Relaxed structures from a DFT study of these cases:
- TiCl4 adsorbed on a full inhibitor layer of (dimethylamino)trimethylsilane (bound by SiMe3(NMe2) + H* → SiC3H9* + C2H7N; 3.4 per nm²) on amorphous TiO2 with 4.1 OH per nm²
- the reaction O-[C3H9Si]* + TiCl4 → O-TiCl3* + [C3H9Si]Cl at a full inhibitor layer of (dimethylamino)trimethylsilane (bound by SiMe3(NMe2) + H* → SiC3H9* + C2H7N; 3.4 per nm²) on amorphous TiO2 with 4.1 OH per nm²
- TiCl4 adsorbed on a full inhibitor layer of (dimethylamino)trimethylsilane (bound by SiMe3(NMe2) + H* → SiC3H9* + C2H7N; 3.4 per nm²), less one molecule per cell, on amorphous TiO2 with 4.1 OH per nm²
- the reaction O-H* + TiCl4 → O-TiCl3* + HCl at a full inhibitor layer of (dimethylamino)trimethylsilane (bound by SiMe3(NMe2) + H* → SiC3H9* + C2H7N; 3.4 per nm²), less one molecule per cell, on amorphous TiO2 with 4.1 OH per nm²
- the reaction O-[C3H9Si]* + TiCl4 → O-TiCl3* + [C3H9Si]Cl at a full inhibitor layer of (dimethylamino)trimethylsilane (bound by SiMe3(NMe2) + H* → SiC3H9* + C2H7N; 3.4 per nm²), less one molecule per cell, on amorphous TiO2 with 4.1 OH per nm²

They can include metastable forms and reference structures, such as a clean host or a free molecule. Learned potentials proposed many of the starting structures, and made any amorphous part.

A slab (C12Cl4H38O75Si4Ti37), relaxed in r2SCAN+rVV10 with the first 47 atoms held:
170
Lattice="13 0 0 -6.5 11.2583 0 0 0 30" pbc="T T F"
O 7.145 3.862 6
O -3.152 5.491 6.403
O 4.19 3.112 6.476
O 3.922 0.177 6.751
Ti 8.773 4.061 6.781
O -2.293 8.465 6.923
O 9.6 2.466 7.042
Ti 5.65 3.967 7.07
Ti -2.344 6.75 7.475
Ti 3.905 1.723 7.724
O 5.365 5.664 7.66
Ti -2.189 10.043 7.885
O -0.652 6.258 7.987
Ti 9.406 1.253 8.396
O 8.118 4.448 8.43
O 4.618 8.38 8.356
O 4.009 11.092 8.418
O 5.609 2.754 8.466
O 7.615 0.843 8.588
O 2.293 1.978 8.579
O -0.467 9.516 8.633
O -3.709 9.711 8.83
Ti 5.281 6.845 9.042
O 4.681 0.531 9.054
O -3.212 6.684 9.059
O 7.301 7.459 9.077
O 1.489 4.777 9.332
O 6.505 10.214 9.357
Ti 4.756 9.804 9.48
Ti 6.247 1.338 9.596
Ti 8.244 5.801 9.605
Ti 0.101 5.889 9.558
Ti -5.105 9.102 9.731
O 9.809 2.031 9.945
O 3.756 6.204 9.909
Ti 1.299 1.832 10.098
Ti 0.307 9.35 10.187
O 2.165 9.78 10.227
O -0.526 1.768 10.281
O 6.402 5.481 10.282
O 0.693 7.411 10.531
Ti 2.87 4.807 10.566
O -1.097 5.112 10.661
O 4.293 3.589 10.766
O 5.373 8.192 10.752
O -0.17 11.157 10.923
O 1.778 0.325 10.963
O 6.812 2.572 11.065
O 8.888 5.004 11.135
Ti 10.969 1.413 11.212
O -1.375 8.963 11.215
O 1.816 3.068 11.345
O 4.439 10.668 11.316
Ti 5.83 4.216 11.404
O -4.331 8.97 11.463
Ti -2.464 4.929 11.819
Ti 2.674 10.132 11.95
O 8.87 0.734 12.084
O 10.76 3.056 12.103
O 1.974 5.554 12.068
Ti 1.503 7.298 12.279
Ti 5.03 7.467 12.338
Ti -2.709 8.604 12.342
O 4.69 5.583 12.407
O 3.142 8.127 12.365
O 0.932 9.356 12.401
O -2.507 6.761 12.486
Ti -4.411 11.062 12.626
Ti 7.565 1.847 12.675
Ti -0.667 10.455 12.707
O -2.646 10.691 12.717
O 6.809 7.082 12.852
O 11.78 1.156 13.18
Ti 1.789 3.138 13.199
O 6.29 3.873 13.29
O -5.848 10.135 13.439
O 6.4 0.734 13.507
O 1.889 1.388 13.506
O -2.287 4.729 13.767
O 0.483 6.996 13.823
O -1.303 9.038 13.847
O 8.524 2.764 13.92
Ti -1.511 2.998 13.92
O 0.214 3.615 13.926
O 5.211 8.694 13.919
O 3.399 10.46 14.006
Ti 5.312 10.751 13.96
O 3.286 3.734 14.064
Ti 4.746 4.723 14.138
H 0.43 6.073 14.117
O -3.838 8.187 14.079
Ti 7.311 8.28 14.054
Ti -2.982 6.429 14.368
O 8.39 5.638 14.845
Ti 7.645 4.028 14.946
O 4.344 6.348 14.878
O 0.924 9.572 15.15
H 2.585 0.52 15.431
Ti -0.479 8.3 15.381
O -1.695 6.792 15.474
O 10.984 2.596 15.584
Ti 2.469 10.234 15.611
O 5.802 11.055 15.633
O 5.812 4.138 15.707
Ti 4.934 7.797 15.73
H -4.128 10.038 15.688
O 6.73 7.877 15.772
C -4.275 11.025 16.13
O 8.889 0.646 16.269
H 5.15 1.189 16.414
H 0.605 2.639 16.436
O 8.293 3.46 16.545
O 3.619 8.978 16.456
H 2.967 3.084 16.604
Cl 1.286 6.917 16.648
Ti 9.606 2.225 16.728
Si 0.515 0.149 16.773
O -1.256 8.983 16.837
H 3.148 4.792 17.005
H -3.611 11.057 16.999
H -4.282 8.341 17.146
H 6.697 1.43 17.225
Si 5.302 3.518 17.207
C 5.64 1.695 17.252
C 0.444 1.939 17.258
C 3.47 3.783 17.273
H -3.573 6.766 17.505
O 4.584 7.09 17.552
H -0.506 2.187 17.732
C -3.693 7.788 17.874
H 1.234 2.109 17.996
H 6.622 9.304 18.048
H 6.772 5.312 18.147
H 4.985 6.37 18.052
H 5.219 1.277 18.171
Ti 2.986 8.074 18.221
H 3.107 3.595 18.287
Si -2.029 8.545 18.254
Cl 1.453 9.78 18.271
C 6.653 10.374 18.258
O 10.162 2.171 18.422
C 6.191 4.477 18.551
H -0.852 6.389 18.631
H 5.696 10.665 18.687
H -4.28 7.734 18.797
H -2.843 10.842 18.894
H -5.578 10.539 19.02
H 6.912 3.834 19.059
C -1.063 7.285 19.219
H 5.501 4.846 19.318
C -2.209 10.066 19.325
H -1.229 10.502 19.534
Cl 2.421 6.359 19.553
H -0.117 7.671 19.594
H 9.026 4.6 19.917
Cl 4.115 9.057 19.877
Si 10.053 2.342 20.074
H -2.22 4.695 20.068
H -1.67 6.991 20.081
H 7.652 1.709 20.155
H -2.652 9.774 20.282
H -0.502 2.171 20.421
C 9.893 4.165 20.421
H 8.696 0.319 20.456
H 11.716 0.599 20.652
C 8.568 1.385 20.658
C 11.616 1.672 20.828
H 9.792 4.36 21.491
H 8.42 1.51 21.734
H 11.615 1.831 21.91

A slab (C12H38O75Si4Ti36), relaxed in r2SCAN+rVV10 with the first 47 atoms held:
165
Lattice="13 0 0 -6.5 11.2583 0 0 0 30" pbc="T T F"
O 7.145 3.862 6
O -3.152 5.491 6.403
O 4.19 3.112 6.476
O 3.922 0.177 6.751
Ti 8.773 4.061 6.781
O -2.293 8.465 6.923
O 9.6 2.466 7.042
Ti 5.65 3.967 7.07
Ti -2.344 6.75 7.475
Ti 3.905 1.723 7.724
O 5.365 5.664 7.66
Ti -2.189 10.043 7.885
O -0.652 6.258 7.987
Ti 9.406 1.253 8.396
O 8.118 4.448 8.43
O 4.618 8.38 8.356
O 4.009 11.092 8.418
O 5.609 2.754 8.466
O 7.615 0.843 8.588
O 2.293 1.978 8.579
O -0.467 9.516 8.633
O -3.709 9.711 8.83
Ti 5.281 6.845 9.042
O 4.681 0.531 9.054
O -3.212 6.684 9.059
O 7.301 7.459 9.077
O 1.489 4.777 9.332
O 6.505 10.214 9.357
Ti 4.756 9.804 9.48
Ti 6.247 1.338 9.596
Ti 8.244 5.801 9.605
Ti 0.101 5.889 9.558
Ti -5.105 9.102 9.731
O 9.809 2.031 9.945
O 3.756 6.204 9.909
Ti 1.299 1.832 10.098
Ti 0.307 9.35 10.187
O 2.165 9.78 10.227
O -0.526 1.768 10.281
O 6.402 5.481 10.282
O 0.693 7.411 10.531
Ti 2.87 4.807 10.566
O -1.097 5.112 10.661
O 4.293 3.589 10.766
O 5.373 8.192 10.752
O -0.17 11.157 10.923
O 1.778 0.325 10.963
O 6.782 2.579 11.075
O 8.894 5.034 11.15
Ti 10.977 1.407 11.2
O -1.375 8.967 11.246
O 1.81 3.078 11.34
O 4.433 10.676 11.295
Ti 5.806 4.25 11.444
O -4.348 8.802 11.433
Ti -2.46 4.937 11.827
Ti 2.683 10.117 11.956
O 8.866 0.712 12.069
O 10.749 3.06 12.097
O 1.921 5.51 12.093
Ti 1.489 7.289 12.306
Ti 5.07 7.479 12.338
Ti -2.766 8.589 12.33
O 4.642 5.575 12.42
O 3.113 8.077 12.361
O 0.934 9.359 12.438
O -2.438 6.756 12.533
Ti 7.563 1.826 12.639
Ti 2.139 0.036 12.702
Ti -0.697 10.486 12.654
O -2.663 10.674 12.709
O 6.817 6.976 12.912
O 11.818 1.172 13.121
Ti 1.784 3.348 13.195
O 6.251 3.901 13.343
O 6.406 0.709 13.511
O -5.677 10.285 13.488
O 2.048 1.599 13.579
O 5.378 8.856 13.566
O 8.509 2.788 13.832
O -2.298 4.713 13.78
Ti -1.547 2.971 13.902
O 0.174 3.639 13.931
O 0.541 6.95 13.937
Ti 7.316 8.34 13.948
O -1.258 9.116 13.894
Ti 5.358 10.754 13.892
O 3.429 10.435 13.955
H 0.25 6.032 14.055
O -3.806 8.149 14.064
O 3.189 3.974 14.188
Ti 4.733 4.85 14.196
Ti -2.982 6.404 14.406
Ti 7.604 3.975 14.942
O 4.479 6.483 14.932
O 8.465 5.538 15.003
Ti -0.5 8.314 15.298
O 10.863 2.462 15.52
O -1.641 6.769 15.48
O 1.201 9.073 15.451
H 2.492 0.277 15.624
Ti 2.714 9.992 15.611
O 5.76 11.072 15.586
O 6.819 8.067 15.681
O 5.795 4.201 15.769
H 4.712 1.368 15.861
H -4.302 9.826 15.999
Ti 5.144 7.619 16.202
H 0.7 2.474 16.287
O 3.931 8.939 16.435
C -4.421 10.845 16.362
O 9.002 0.299 16.509
O 8.158 3.124 16.457
H 6.277 1.208 16.658
Ti 9.554 2.012 16.715
H 2.784 3.661 16.668
Si 0.35 0.095 16.834
C 5.261 1.588 16.781
O -1.203 9.008 16.813
C 0.424 1.917 17.185
Si 5.216 3.408 17.156
H -3.794 10.939 17.255
C 3.47 3.975 17.453
H 4.791 1.016 17.585
H -0.508 2.327 17.568
H 3.418 5.06 17.558
H -3.406 6.737 17.608
H -4.142 8.34 17.657
O 5.32 6.78 17.796
H 1.205 2.088 17.932
H 6.132 6.355 18.089
H -0.487 6.297 18.168
C -3.428 7.682 18.156
H 6.308 9.339 18.215
H 7.157 4.426 18.334
Si -1.723 8.441 18.278
C 6.244 10.422 18.329
O 10.166 2.256 18.383
H 3.122 3.541 18.395
C 6.268 3.868 18.635
H 5.205 10.674 18.557
C -0.504 7.147 18.857
H 0.508 7.554 18.918
H 6.629 2.969 19.141
H -3.809 7.476 19.161
H -2.527 10.599 19.218
H -6.142 10.691 19.194
H 5.697 4.457 19.357
C -1.746 9.878 19.47
H -0.789 10.403 19.462
H -2.825 5.04 19.552
H -0.769 6.764 19.846
H -0.279 3.267 19.929
Si 10.329 2.618 19.988
H -0.45 1.533 20.217
H 8.637 4.433 20.173
C 9.721 4.357 20.274
C -0.87 2.513 20.453
H -1.935 9.532 20.49
H 8.278 1.404 20.659
H 9.697 0.363 20.782
C 9.329 1.377 20.954
H 9.991 4.703 21.275
H -0.749 2.68 21.527
H 9.38 1.574 22.027

A slab (C12H38O75Si4Ti36), relaxed in r2SCAN+rVV10 with the first 47 atoms held:
165
Lattice="13 0 0 -6.5 11.2583 0 0 0 30" pbc="T T F"
O 7.145 3.862 6
O -3.152 5.491 6.403
O 4.19 3.112 6.476
O 3.922 0.177 6.751
Ti 8.773 4.061 6.781
O -2.293 8.465 6.923
O 9.6 2.466 7.042
Ti 5.65 3.967 7.07
Ti -2.344 6.75 7.475
Ti 3.905 1.723 7.724
O 5.365 5.664 7.66
Ti -2.189 10.043 7.885
O -0.652 6.258 7.987
Ti 9.406 1.253 8.396
O 8.118 4.448 8.43
O 4.618 8.38 8.356
O 4.009 11.092 8.418
O 5.609 2.754 8.466
O 7.615 0.843 8.588
O 2.293 1.978 8.579
O -0.467 9.516 8.633
O -3.709 9.711 8.83
Ti 5.281 6.845 9.042
O 4.681 0.531 9.054
O -3.212 6.684 9.059
O 7.301 7.459 9.077
O 1.489 4.777 9.332
O 6.505 10.214 9.357
Ti 4.756 9.804 9.48
Ti 6.247 1.338 9.596
Ti 8.244 5.801 9.605
Ti 0.101 5.889 9.558
Ti -5.105 9.102 9.731
O 9.809 2.031 9.945
O 3.756 6.204 9.909
Ti 1.299 1.832 10.098
Ti 0.307 9.35 10.187
O 2.165 9.78 10.227
O -0.526 1.768 10.281
O 6.402 5.481 10.282
O 0.693 7.411 10.531
Ti 2.87 4.807 10.566
O -1.097 5.112 10.661
O 4.293 3.589 10.766
O 5.373 8.192 10.752
O -0.17 11.157 10.923
O 1.778 0.325 10.963
O 6.781 2.581 11.08
Ti 10.977 1.408 11.201
O 8.901 5.042 11.152
O -1.378 8.965 11.246
O 1.811 3.074 11.344
O 4.433 10.679 11.288
Ti 5.803 4.252 11.447
O -4.349 8.8 11.433
Ti -2.456 4.945 11.835
Ti 2.687 10.108 11.956
O 8.875 0.709 12.075
O 10.745 3.063 12.103
O 1.917 5.512 12.087
Ti 1.483 7.285 12.306
Ti 5.064 7.482 12.335
Ti -2.768 8.586 12.332
O 4.627 5.579 12.408
O 3.111 8.077 12.362
O 0.933 9.361 12.434
O -2.436 6.757 12.546
Ti 7.568 1.818 12.635
Ti 2.14 0.031 12.704
Ti -0.697 10.486 12.653
O -2.664 10.668 12.717
O 6.807 6.96 12.917
O 11.831 1.172 13.118
Ti 1.782 3.329 13.198
O 6.23 3.917 13.353
O 6.407 0.707 13.51
O 5.391 8.863 13.545
O -5.661 10.281 13.511
O 2.055 1.585 13.598
O 8.487 2.808 13.821
O -2.277 4.725 13.794
Ti -1.548 2.972 13.9
O 0.176 3.632 13.935
O 0.51 6.929 13.916
O -1.252 9.117 13.896
O 3.446 10.424 13.944
Ti 5.372 10.754 13.891
H 0.226 6.007 14.029
Ti 7.311 8.324 13.951
O -3.811 8.142 14.064
O 3.181 3.97 14.183
Ti 4.711 4.869 14.185
Ti -2.983 6.408 14.428
Ti 7.573 3.98 14.943
O 4.436 6.501 14.92
O 8.472 5.523 15.02
Ti -0.487 8.319 15.294
O 1.264 8.996 15.405
O 10.823 2.443 15.497
O -1.668 6.819 15.526
H 4.375 1.556 15.643
Ti 2.744 9.95 15.596
O 5.743 11.043 15.595
O 6.797 8.013 15.67
H -4.049 10.898 15.745
O 5.76 4.25 15.78
H 1.043 2.269 16.115
Ti 5.135 7.576 16.224
H 5.93 1.198 16.405
O 8.099 3.081 16.44
O 8.984 0.252 16.493
O 3.952 8.916 16.464
C 4.948 1.648 16.571
H 2.659 3.992 16.612
H -4.568 9.454 16.631
C -4.556 10.543 16.645
Ti 9.508 1.977 16.677
O -1.05 9.165 16.786
Si 0.274 0.071 16.894
C 0.559 1.9 17.022
Si 5.058 3.429 17.094
H -0.353 2.472 17.183
H 4.436 1.047 17.327
C 3.368 4.136 17.425
H -3.931 10.852 17.488
H 3.431 5.198 17.664
H -2.301 5.263 17.83
O 5.333 6.745 17.823
H 1.238 2.09 17.857
H 6.123 6.26 18.082
H 1.243 7.535 18.128
H -0.24 6.569 18.196
O 10.153 2.26 18.329
H 2.966 3.632 18.31
H 7.077 4.07 18.409
H 9.03 5.191 18.388
Si -0.745 8.996 18.403
H 5.859 9.578 18.421
C 5.95 10.666 18.424
H 1.145 10.609 18.476
C 6.088 3.673 18.637
C 0.27 7.439 18.62
H 4.95 11.088 18.553
C -2.93 5.094 18.71
H -3.045 8.166 18.793
H 6.125 0.132 18.904
C 0.208 10.474 19.021
H 6.249 2.713 19.135
H -0.126 3.697 19.272
H 5.585 4.336 19.344
C -2.378 8.868 19.297
H -2.882 9.837 19.333
H 6.547 10.944 19.298
H -2.722 5.898 19.42
Si 10.412 3.429 19.478
H 0.462 7.225 19.675
C -0.813 3.347 20.044
H 0.447 10.36 20.082
H -0.53 2.326 20.31
H -2.24 8.53 20.327
H 8.224 3.127 20.6
C 9.27 3.084 20.908
H -0.67 3.975 20.927
H 9.459 2.09 21.319
H 9.413 3.811 21.712

A slab (C12Cl4H38O75Si4Ti37), relaxed in r2SCAN+rVV10 with the first 47 atoms held:
170
Lattice="13 0 0 -6.5 11.2583 0 0 0 30" pbc="T T F"
O 7.145 3.862 6
O -3.152 5.491 6.403
O 4.19 3.112 6.476
O 3.922 0.177 6.751
Ti 8.773 4.061 6.781
O -2.293 8.465 6.923
O 9.6 2.466 7.042
Ti 5.65 3.967 7.07
Ti -2.344 6.75 7.475
Ti 3.905 1.723 7.724
O 5.365 5.664 7.66
Ti -2.189 10.043 7.885
O -0.652 6.258 7.987
Ti 9.406 1.253 8.396
O 8.118 4.448 8.43
O 4.618 8.38 8.356
O 4.009 11.092 8.418
O 5.609 2.754 8.466
O 7.615 0.843 8.588
O 2.293 1.978 8.579
O -0.467 9.516 8.633
O -3.709 9.711 8.83
Ti 5.281 6.845 9.042
O 4.681 0.531 9.054
O -3.212 6.684 9.059
O 7.301 7.459 9.077
O 1.489 4.777 9.332
O 6.505 10.214 9.357
Ti 4.756 9.804 9.48
Ti 6.247 1.338 9.596
Ti 8.244 5.801 9.605
Ti 0.101 5.889 9.558
Ti -5.105 9.102 9.731
O 9.809 2.031 9.945
O 3.756 6.204 9.909
Ti 1.299 1.832 10.098
Ti 0.307 9.35 10.187
O 2.165 9.78 10.227
O -0.526 1.768 10.281
O 6.402 5.481 10.282
O 0.693 7.411 10.531
Ti 2.87 4.807 10.566
O -1.097 5.112 10.661
O 4.293 3.589 10.766
O 5.373 8.192 10.752
O -0.17 11.157 10.923
O 1.778 0.325 10.963
O 6.79 2.571 11.066
O 8.903 5.034 11.148
Ti 10.979 1.437 11.209
O -1.373 8.968 11.245
O 1.804 3.086 11.332
O 4.429 10.706 11.284
Ti 5.81 4.239 11.432
O -4.363 8.815 11.441
Ti -2.457 4.948 11.838
Ti 2.695 10.14 11.944
O 8.844 0.717 12.062
O 10.726 3.085 12.128
O 1.913 5.504 12.105
Ti 1.49 7.296 12.309
Ti 5.093 7.466 12.34
Ti -2.777 8.6 12.322
O 4.667 5.547 12.4
O 3.108 8.056 12.372
O 0.946 9.34 12.436
O -2.48 6.765 12.543
Ti 2.183 0.097 12.711
Ti 7.539 1.827 12.653
Ti -0.681 10.448 12.664
O 6.851 7.033 12.847
O -2.642 10.641 12.76
O 11.824 1.22 13.125
Ti 1.794 3.415 13.189
O 6.255 3.842 13.323
O 6.398 0.687 13.507
O 5.405 8.933 13.465
O -5.653 10.387 13.498
O 2.129 1.664 13.567
O -2.29 4.762 13.824
O 8.499 2.735 13.884
Ti -1.54 3.016 13.941
O 0.191 3.677 13.946
Ti 7.324 8.432 13.859
O -1.175 9.018 13.896
O 3.434 10.461 13.922
Ti 5.374 10.807 13.884
O 0.55 6.93 13.992
O -3.809 8.203 14.037
O 3.164 4.076 14.202
Ti 4.779 4.823 14.185
H 0.364 5.991 14.157
Ti -3.101 6.434 14.388
O 8.343 5.565 14.846
O 4.742 6.525 14.784
Ti 7.596 3.941 14.962
Ti -0.377 8.278 15.325
O 1.163 9.216 15.441
O 10.919 2.497 15.558
O -1.879 6.909 15.61
O 6.828 8.23 15.594
Ti 2.76 10.07 15.584
O 5.704 11.126 15.588
H 2.382 0.352 15.735
O 5.764 4.078 15.763
H 2.54 6.869 15.84
H 5.059 0.98 15.933
Ti 5.224 7.659 16.142
H -4.4 9.901 16.153
H 6.774 1.184 16.276
H 2.001 5.264 16.299
O 3.944 8.947 16.341
O 9.054 0.381 16.441
H 2.941 2.89 16.443
O 8.261 3.247 16.498
C -4.538 10.929 16.479
H 0.493 2.568 16.553
C 5.775 1.36 16.667
C 2.463 6.18 16.677
Ti 9.611 2.076 16.787
Si 0.221 0.122 16.914
Cl -1.626 9.49 16.924
H 3.456 5.91 17.037
Si 5.336 3.106 17.104
O -0.014 7.173 17.149
C 0.236 1.917 17.391
C 3.498 3.056 17.365
H -3.941 11.048 17.389
H 5.666 0.741 17.561
O 5.545 6.796 17.698
Ti -1.862 7.024 17.67
Cl -4.123 7.337 17.657
H -0.695 2.269 17.823
H 3.082 3.918 17.881
Cl -1.888 4.812 17.899
H 3.33 2.181 18.002
H 6.462 6.626 17.961
Si 1.39 6.863 18.02
H 1.013 2.037 18.152
H 1.773 9.323 18.214
H 6.224 9.288 18.192
C 6.069 10.36 18.327
O 10.041 2.035 18.514
H 7.169 4.04 18.521
H 5.004 10.537 18.492
C 6.125 3.76 18.653
C 1.97 8.44 18.825
H 0.881 4.586 18.859
H 5.571 4.623 19.026
H 3.044 8.397 19.023
H 6.606 10.637 19.239
C 1.196 5.531 19.306
H 6.078 2.979 19.418
H 2.18 5.374 19.762
Cl -1.549 7.665 19.792
H 1.45 8.582 19.774
H 0.497 5.791 20.1
Si 10.12 2.053 20.178
H -0.493 1.363 20.312
H -0.654 3.123 20.322
H 8.347 0.343 20.403
H 9.51 4.443 20.369
H 3.44 10.847 20.411
C -1.094 2.192 20.686
H 8.102 3.42 20.668
C 9.372 0.451 20.765
C 9.175 3.514 20.834
H -1.021 2.193 21.777
H 9.346 0.408 21.857
H 9.339 3.603 21.911

A slab (C12Cl4H38O75Si4Ti37), relaxed in r2SCAN+rVV10 with the first 47 atoms held:
170
Lattice="13 0 0 -6.5 11.2583 0 0 0 30" pbc="T T F"
O 7.145 3.862 6
O -3.152 5.491 6.403
O 4.19 3.112 6.476
O 3.922 0.177 6.751
Ti 8.773 4.061 6.781
O -2.293 8.465 6.923
O 9.6 2.466 7.042
Ti 5.65 3.967 7.07
Ti -2.344 6.75 7.475
Ti 3.905 1.723 7.724
O 5.365 5.664 7.66
Ti -2.189 10.043 7.885
O -0.652 6.258 7.987
Ti 9.406 1.253 8.396
O 8.118 4.448 8.43
O 4.618 8.38 8.356
O 4.009 11.092 8.418
O 5.609 2.754 8.466
O 7.615 0.843 8.588
O 2.293 1.978 8.579
O -0.467 9.516 8.633
O -3.709 9.711 8.83
Ti 5.281 6.845 9.042
O 4.681 0.531 9.054
O -3.212 6.684 9.059
O 7.301 7.459 9.077
O 1.489 4.777 9.332
O 6.505 10.214 9.357
Ti 4.756 9.804 9.48
Ti 6.247 1.338 9.596
Ti 8.244 5.801 9.605
Ti 0.101 5.889 9.558
Ti -5.105 9.102 9.731
O 9.809 2.031 9.945
O 3.756 6.204 9.909
Ti 1.299 1.832 10.098
Ti 0.307 9.35 10.187
O 2.165 9.78 10.227
O -0.526 1.768 10.281
O 6.402 5.481 10.282
O 0.693 7.411 10.531
Ti 2.87 4.807 10.566
O -1.097 5.112 10.661
O 4.293 3.589 10.766
O 5.373 8.192 10.752
O -0.17 11.157 10.923
O 1.778 0.325 10.963
O 6.803 2.576 11.056
O 8.898 5.023 11.144
Ti 10.972 1.419 11.211
O -1.366 8.967 11.242
O 1.807 3.08 11.336
O 4.442 10.677 11.307
Ti 5.825 4.226 11.412
O -4.33 8.88 11.443
Ti -2.456 4.933 11.83
Ti 2.677 10.149 11.94
O 8.857 0.743 12.054
O 10.759 3.056 12.112
O 1.95 5.535 12.089
Ti 1.507 7.304 12.297
Ti 5.051 7.47 12.347
Ti -2.737 8.597 12.338
O 4.691 5.581 12.403
O 3.134 8.112 12.359
O 0.937 9.361 12.422
O -2.455 6.757 12.516
Ti 7.559 1.857 12.663
Ti -0.674 10.465 12.685
O -2.654 10.683 12.712
Ti -4.383 11.191 12.667
O 6.827 7.057 12.849
O 11.815 1.162 13.169
Ti 1.786 3.26 13.189
O 6.293 3.863 13.294
O -5.781 10.209 13.436
O 6.407 0.723 13.505
O 1.974 1.503 13.532
O -2.279 4.72 13.782
O 5.271 8.741 13.837
O 8.526 2.752 13.901
Ti -1.52 2.983 13.93
O 0.203 3.628 13.943
O 0.566 7.036 13.923
O -1.294 9.084 13.893
O 3.412 10.496 13.917
Ti 5.345 10.739 13.924
Ti 7.342 8.319 13.987
O 3.259 3.844 14.099
O -3.801 8.172 14.069
Ti 4.769 4.755 14.155
H 0.407 6.108 14.156
Ti -2.962 6.417 14.393
O 8.435 5.595 14.898
O 4.432 6.406 14.851
Ti 7.643 4.004 14.96
O 0.982 9.509 15.269
Ti -0.507 8.346 15.375
H 2.391 0.415 15.479
O -1.651 6.793 15.483
Ti 2.551 10.221 15.524
O 10.958 2.536 15.581
O 5.724 10.965 15.641
O 5.813 4.153 15.721
O 6.831 7.964 15.71
Ti 5.032 7.783 15.816
H -4.207 9.926 15.799
H 5.129 1.226 16.003
C -4.399 10.917 16.209
O 3.546 8.881 16.32
O 8.973 0.497 16.46
O 8.267 3.331 16.519
H 0.497 2.453 16.579
H 2.876 2.994 16.567
Ti 9.613 2.157 16.773
H 3.124 4.702 16.924
Cl 1.353 6.827 16.881
O -1.203 8.998 16.893
Si -6.117 11.237 16.859
H 6.601 1.29 16.976
C 5.55 1.579 16.951
H -3.715 11.03 17.055
Si 5.244 3.401 17.154
C 3.41 3.69 17.214
H -4.157 8.193 17.275
C 0.329 1.752 17.398
O 4.73 7.122 17.539
H 5.04 1.033 17.748
H -3.336 6.689 17.694
H -0.606 2.017 17.889
C -3.531 7.711 18.027
Ti 3.139 7.731 18.022
H 1.135 1.892 18.125
H 6.597 9.069 18.077
H 3.056 3.546 18.239
Si -1.929 8.611 18.349
C 6.47 10.132 18.288
O 10.133 2.289 18.467
H 7.154 4.013 18.605
C 6.078 4.186 18.608
H 5.904 5.264 18.608
H 5.45 10.3 18.64
H -0.601 6.573 18.91
H -4.118 7.645 18.949
H -2.893 10.887 18.888
Cl 2.833 9.652 19.131
H -5.858 10.37 19.119
C -2.196 10.177 19.334
C -0.818 7.532 19.382
H 5.661 3.786 19.537
H -1.245 10.691 19.497
H 0.133 8.019 19.608
H -2.163 4.901 19.842
Cl 2.897 6.372 19.82
H 9.072 4.854 19.913
Si 10.04 2.579 20.107
H 7.611 2.124 20.218
C 9.986 4.425 20.333
H -1.319 7.333 20.334
H -2.593 9.904 20.316
H -0.529 2.316 20.497
H 5.053 6.919 20.555
H 8.539 0.687 20.669
H 11.628 0.767 20.653
C 8.494 1.774 20.759
C 11.564 1.836 20.872
Cl 6.229 7.343 20.89
H 10.021 4.693 21.393
H 8.353 2.018 21.815
H 11.551 1.953 21.959
